H-covered Si(001)-2×1 with rebonded SB steps, reaction Si2H6(g) + H* → Si2H5* + H2(g) (exchange with a surface group; the molecule's Si atom gives one of its own H atoms to the leaving group, and takes the surface's) at a surface Si atom that is rebonded to a step, 4.73 nm² cell by transition-state theory on ωB97M-V//r2SCAN+rVV10 (remark: not checked against measurements) => log10 of the rate constant of crossing the barrier in s⁻¹ (from the adsorbed state, 800 °C) 3.3, log10 of the rate constant of crossing the barrier in s⁻¹ (from the adsorbed state, 1000 °C) 5.0